Simulation summary

Formula & Case & Method & Remark & Activation enthalpy at 298 K (one step) [kJ/mol] & Activation entropy at 298 K and 1 bar (one step) [J/(mol K)] \\
\hline
gas-phase reaction Rh(EtCp)(chd) → Rh(cyclo[CH2CHCHCHCHCH]) + cyclo[C(CH2CH3)CHCH2CHCH] & chd: 1,3-cyclohexadiene & PBE0-D3(BJ) & the same calculation in ωB97M-V missed its lab check on main-group barriers; the saddle lies below the separated products; a bond opens before this saddle, over an unknown barrier & 280.9 & 0 \\